DFT results

r2SCAN, from the optical spectrum predicts that MoTiC<sub>2</sub> (R-3m) has an intraband plasma frequency of 5.09 eV.

r2SCAN+rVV10, from the optical spectrum predicts that CuMgGe (Pnma) has an intraband plasma frequency of 4.97 eV.

r2SCAN+rVV10, from the optical spectrum gives Rb2TlPo6 (P4/mmm) an intraband plasma frequency of 6.65 eV.

r2SCAN, from the optical spectrum gives Cd<sub>5</sub>Nb<sub>22</sub>C<sub>22</sub> (I4/mmm) an intraband plasma frequency of 5.73 eV.